First-principles data

Crystal, Symmetry, Case, Functional, Remark, Result
Ru2Al3, I4/mmm, "Zr migration by the vacancy mechanism, on Al's site, paired with a vacancy of Al", r²SCAN, -, "Q_Bader(Zr), lowest-energy state 1.58 e; Zr magnetic moment in the lowest-energy configuration 0 Bohr magnetons; defect relaxation volume in the ground state 2.6 Å3; nearest zirconium-ruthenium separation in the lowest-energy state 2.65 Å; nearest zirconium-aluminum separation in the lowest-energy state 2.94 Å"
HZO (HfZrO₄), P2₁, "Rh_Hf defect, alloy with ordered site occupancies", G0W0 from r2SCAN + r2SCAN relaxation energies, less sure for a partly filled d or f shell; the host's gap may be too narrow; not converged with the cell's size; not checked against measurements, (0/-) defect level above the top of the valence band 2.08 eV; (-/2-) defect level above the top of the valence band 3.71 eV; (2-/3-) defect level above the top of the valence band 4.24 eV
hydroxyl-covered β-Ga₂O₃(010) slab with 5.8 terminal and 5.8 bridging OH per nm² of surface, -, "surface O atom (bonded to 2 H; accepting an H bond from O, donating an H bond to F; 0.2 Å below the adsorbate-free surface's top heavy atom) beside reacted HF (split into F (on Ga) and H2O (with OH from the slab, with no bond to the surface)), surface concentration Γ = 0.73 nm⁻²", r2SCAN on r2SCAN+rVV10 geometries, other products may be lower, "atoms-in-molecules (AIM) charge on O in the ground state -1.35 e; QTAIM charge of O in the presence of the core hole, including the hole's charge -0.92 e"
bare bixbyite In2O3(111), -, "Mo atom (bonded to 2 O and 2 Cl, and to O of the surface) of intact adsorbed MoO2Cl2, coverage 0.56 per nm²", HSE06 ΔSCF on r2SCAN+rVV10 geometries, "not checked against measurements; at best metastable, as a reacted form is lower; less sure, as electrons probably drifted into a level that the hole pulls down; less sure for a transition metal in a compound", Mo 3d5/2 core-level shift (CLS) referenced to Mo with 2 O and 2 Cl neighbors in the free MoO₂Cl₂ molecule -1.77 eV
amorphous In-Zn oxide (In:Zn = 1:5), -, "O atom (bonded to 1 In and 3 Zn at 1.91 to 2.23 Å), defect-free, quenched sample 4", HSE06 on r2SCAN geometries, such values missed their lab check; a learned potential made the glass, ¹⁷O QCC (C_Q) 2.70 MHz
reaction cyclo[CH2CHCHCHCHCH]* → C6H6* + H* on Mo/Si-terminated tetragonal MoSi2(110), -, -, harmonic transition-state theory on optB88-vdW//rev-vdW-DF2, the same calculation in rev-vdW-DF2 missed its lab check on barriers, "log10(k_f/s⁻¹) at 200 °C 8.2; log10(k_f/s⁻¹) at 300 °C 9.5; log10(k_f/s⁻¹) at 400 °C 10.3; log10 k_b (s⁻¹ per site, unit coverages) at 300 °C 5.4"
niobium trialuminide (NbAl₃), I4/mmm, "Ag_Al defect, lowest-energy inequivalent site", optB86b-vdW on r2SCAN geometries, not checked against measurements, "Ag impurity formation energy, referenced to bulk Ag and bulk Al 0.93 eV"
titanium dioxide (TiO₂), P4₂/mnm, "rutile-type structure, uniaxial tension along [001], other stresses relaxed", r²SCAN, past the first instability in r2SCAN, transverse strain along [100] at 1% tensile strain -0.3 %; transverse strain along [100] at 2.5% tensile strain -0.9 %; transverse strain along [100] at 5% tensile strain -1.7 %; transverse strain along [100] at 7.5% tensile strain -2.5 %; transverse strain along [100] at 10% tensile strain -3.2 %; transverse strain along [100] at 12.5% tensile strain -3.9 %
cluster of 4 zinc atoms on the tungsten (110) surface with half a monolayer of oxygen ordered (2×1) in threefold hollow sites, -, "most favorable adsorption geometry found, cluster unreacted with the surface", PBEsol, "the same calculation in r2SCAN+rVV10 missed its lab check; a larger cell may hold a lower, longer shape; the flat form isn't level", E_b = [n E_adatom/slab − E_cluster/slab − (n − 1) E_slab]/n 0.13 eV; E_detach (one atom to an isolated adatom) -0.18 eV; per-atom energy with the bulk metal as zero 0.38 eV; E_b = (E_slab + n E_atom − E_cluster/slab)/n 1.20 eV; energy required to break up into separate 2- and 2-atom clusters on the surface -0.14 eV
"HfO₂ (polar orthorhombic, No. 29) doped with La on 6.25% of cation sites and H on 3.12% of anion sites", -, "zero stress, one Hf₃₀La₂O₆₂H₂ special quasirandom structure (SQS)", r²SCAN, not checked against measurements, calculated E_g (counting any defect levels) 4.71 eV
the gas-phase ligand exchange WO2Cl2 + GeH4 → WH(O)2Cl + GeH3Cl, -, -, CCSD(T)//ωB97X-D3(BJ), "not checked against measurements; its basis overbinds saddles with such heavy atoms, so the barrier is probably too low", "Δ‡H at 298 K (singlet PES, referenced to separated reactants) 117.3 kJ mol⁻¹"
cobalt disilicide (CoSi₂), Fm3̄m, "added Ge atom, kick-out configuration on an Co site", LAK + defect scattering theory, "not checked against measurements; less reliable, as a host atom has left its site; probably only metastable against splitting into two defects", dilute-limit defect resistivity per at.% 16.5 μΩ cm per at.%
zincblende gallium arsenide, F4̄3m, "(Zn_Ga + Si_Ga) complex, charge 0, Cs symmetry, local vibrational mode: the highest of 3", r²SCAN, -, KE(defect Si)/KE(mode) 0.82; squared amplitude of the normalised mass-weighted eigenvector on one As atom at a distance of 2.37 Å from the defect Si 0.11; squared amplitude of the normalised mass-weighted eigenvector on one As atom at a distance of 2.40 Å from the defect Si 0.04; angle of the mode eigenvector to a ⟨110⟩ axis at the defect's silicon atom 17 deg
Pca2_1 ZrO₂ (001) slab in vacuum (6 cation layers), -, "polar axis along c, 1×2 supercell (53 Å²) with 2 OH⁻ adsorbed on the positive surface and 2 H⁺ on the negative surface, 2 Sm substituting for Zr and 1 oxygen vacancy, dopants in the outermost cation layer of the negative polar surface", r2SCAN on r2SCAN+rVV10 geometries, the same calculation in r2SCAN+rVV10 missed its lab check; the doped film is only metastable with the dopants in the middle; includes a rearrangement of a face with the dopants in the middle, "dopant segregation energy referenced to the mid-film site, negative when segregation is favored -0.370 eV per Sm"
"initially bare Ir(100), after adsorbing 3.4 Br per nm²", -, "removal of one surface atom as Ir(g), 1.18 nm² cell", RPBE//r2SCAN+rVV10, not checked against measurements; an upper bound, "removal energy of the most easily removed site found, with surface species providing any ligands 6.49 eV"
Hf₀.₂₅Zr₀.₇₅O₂:Sc (6.25 cat%) in the monoclinic P21/c phase with compensating V_O on 1.56% of sites, -, "zero stress, one Zr₂₃Hf₇Sc₂O₆₃ special quasirandom structure (SQS)", HSE06 on r2SCAN+rVV10 geometries, not checked against measurements, relative energy with respect to the ferroelectric Pca2_1 phase -65.3 meV per formula unit
CH3N(CH3)CH2CHCH2 adsorbed on Al-terminated Ni2Al3(10-11), -, -, optB88-vdW//rev-vdW-DF2, the same calculation in rev-vdW-DF2 missed its lab check, "binding energy to the surface (negative if bound) -2.70 eV; formation energy relative to CH₄(g), NH₃(g) and H₂(g) 2.60 eV"
rhombohedral BaTiO3, R3m, "La on Ti's site, with the pure elements as reservoirs", HSE06, a hybrid suits this metal reservoir poorly; not checked against measurements, formation energy at the VBM for charge state +1 2.58 eV
single W adatom on Cu(111) with Al in a quarter of its top layer, -, -, transition-state theory on RPBE with r2SCAN+rVV10's prefactor, not checked against measurements; functionals disagree on its spin; the added element's arrangement is assumed, hop frequency per pathway in the easiest direction at 25 °C 1.4e+10 s⁻¹; hop frequency per pathway in the easiest direction at 100 °C 3.5e+10 s⁻¹
amorphous HfO₂ surface at a coverage of 6.7 OH per nm², -, "O atom (in C4H10O3P; bonded to P; accepting 2 H bonds from O) of reacted BuPO3H2 (split into C4H10O3P (on Hf) and H (on O)), surface concentration Γ = 0.42 nm⁻²", HSE06 ΔSCF on r2SCAN+rVV10 geometries, "not checked against measurements; one small patch, and a learned potential made the glass; other products may be lower", core-level O 1s binding-energy shift (relative to O bonded to P in gaseous BuPO3H2) -1.29 eV
the aqueous equilibrium [CeCl2(H2O)6]²⁺ ⇌ [CeCl2(OH)(H2O)4]⁺ + H2O + H⁺, -, -, r2SCAN-D4/SMD//B3LYP-D4 with no outer waters and a literature proton hydration energy, the same calculation in ωB97M-V/SMD missed its lab check; the method's mean absolute error on like measurements is 4.0 log units, −log K_a at 25 °C -4.8
SiO₂(101) surface (α-cristobalite) bearing 4.9 OH/nm² as single silanols, -, "reaction O-Ni(iPr-amd)* + H2 → O-NiH* + HiPr-amd (co-reactant's ligand exchange; following O-H* + Ni(iPr-amd)2 → O-Ni(iPr-amd)* + HiPr-amd; the grafted Ni is bonded to one O and one OH of the surface; iPr-amd = N,N'-diisopropylacetamidinato), cell cross-section 1.63 nm² parallel to the surface", r2SCAN+rVV10, not checked against measurements; the reference surface isn't in its lowest form; the reference surface relaxed to a lower form, "reaction energy from separated reactants to separated products 1.38 eV; E_rxn with the gaseous product still adsorbed, relative to the separated reactants -0.56 eV; desorption energy E_des (gaseous product) 1.94 eV"
gaseous AsH2(hmds)⁺, -, "doublet, cation of: (bis(trimethylsilyl)amino)arsine", ωB97X-D3(BJ), -, Hirshfeld atomic charge of As 0.42 e; Hirshfeld atomic charge of each terminal H bound to the As centre 0.05 e; Hirshfeld charge on the bis(trimethylsilyl)amido ligand 0.48 e; unpaired spin population on arsenic from Hirshfeld analysis 0.35; Hirshfeld spin population on each terminal H atom bonded to the central As 0.05; Hirshfeld spin population on the bis(trimethylsilyl)amido ligand 0.55
"clean, distorted cubic TaN(100) surface", -, "Cl atom (bonded to B, and to Ta of the surface; one of 2 alike) of intact adsorbed BCl3, surface concentration Γ = 0.65 nm⁻²", RPBE ΔSCF on r2SCAN+rVV10 geometries, "its lab check passed, but had no case like this; the thin slab distorts; the surface is metastable, as it has a lower form; the slab is probably too thin, so it may be 0.4 eV off; a bond of the surface opens", "Cl 2p3/2 BE (vs. E_F, one-point calibration to experiment) 200.39 eV"
Zr substituting for one Co atom at a depth of 2.1 Å in Al/Co-terminated CoAl(110), -, -, RPBE on rescaled rev-vdW-DF2 geometries, the same calculation in rev-vdW-DF2 missed its lab check on pure metals, "E_f(Zr_Co) vs. solid Zr and FM bulk Co 1.18 eV; seg. energy (ref. like site at depth 4.1 Å, negative favors this site) -1.39 eV"
short-circuited Cr(001)/BaTiO₃(001)/Cr(001) capacitor with a tetragonal P4mm film, -, "17 cation planes thick, ending in BaO, bcc Cr strained to fit the film, started as one domain, polarity named as it started, planes counted from the interface that the polarization points away from", r2SCAN+rVV10, "not checked against measurements; the film split into two opposed domains, so its polarization and field are only means", PDOS of cation plane 1 at the Fermi level 0.050 per eV per cation; PDOS of cation plane 2 at the Fermi level 0.42 per eV per cation; PDOS of cation plane 3 at the Fermi level 0.0065 per eV per cation; PDOS of cation plane 4 at the Fermi level 0.63 per eV per cation; PDOS of cation plane 5 at the Fermi level 0.0083 per eV per cation; PDOS of cation plane 6 at the Fermi level 0.66 per eV per cation
cubic zinc selenide, -, "(V_Se + N_Se) complex, charge -1, atom: Se with 4 Zn at 2.44 to 2.55 Å, 3.9 Å from the defect", r²SCAN, -, QTAIM atomic charge of Se in the ground state -0.82 e; shift in the QTAIM atomic charge of Se from its value in the defect-free crystal -0.01 e
diamond cubic silicon, -, "vanadium interstitial neighboring a substitutional Au atom, charge +2, spin 1, about C2v symmetry, nucleus: Si with 4 Si at 2.35 to 2.41 Å and 1 V at 2.75 Å, 2.75 Å from the atom with the most spin", r2SCAN on HSE06 geometries, the isotropic part lacks core polarization, Si-29 contact hyperfine constant -2.52 MHz; anisotropic ²⁹Si hyperfine constant b (A∥ = a + 2b) -5.25 MHz
added fluorine atom in amorphous Ta₃₆Si₁₄N₅₀, -, "in one cell, at the highest saddle of the easiest endless path, with nearby atoms Si 2.05, Ta 2.23, Ta 2.23, N 2.27, Ta 2.57 Å away, without zero-point energy", PBEsol on rescaled r2SCAN geometries, "not checked against measurements; a cell of the glass isn't fully settled; the settled glass's own saddles weren't calculated, which makes the barrier unsure; a most stable site has a host atom moved to another place, and a lower one may have been missed; for H in metallic glasses such barriers are mostly above the measured ones; a learned potential made the glass", "E_a,diff 2.16 eV"
the gas-phase dissociative ionization e⁻ + Pd(OH)(dmap) → Pd(OH) + dmap⁺ (rearranged) + 2 e⁻, -, dmap: 1-dimethylamino-2-propoxo, r2SCAN-D4//ωB97X-D3(BJ), not checked against measurements, thermochemical threshold at 0 K 7.78 eV
beryllium selenide (BeSe), F4̄3m, "under (111)[11̄0] shear, all other stress components relaxed", RPBE, -, true shear stress τ at γ = 1.4% 0.62 GPa; true shear stress τ at γ = 3.5% 1.54 GPa; true shear stress τ at γ = 7% 3.02 GPa; true shear stress τ at γ = 10.5% 4.40 GPa; true shear stress τ at γ = 14% 5.65 GPa; true shear stress τ at γ = 17.5% 6.73 GPa
Rh, Fm-3m, "adsorbed atomic H on the (111) surface, unreconstructed, with the B step (close-packed, with a triangular microfacet), on the vicinal (332) surface with terraces 12.3 Å wide, one H per 8.0 Å of step, with H in the terrace's middle, in an hcp hollow, bonded to 3 Rh of the terrace", RPBE on rescaled PBEsol geometries, not checked against measurements, E − E(most stable terrace site) 0.02 eV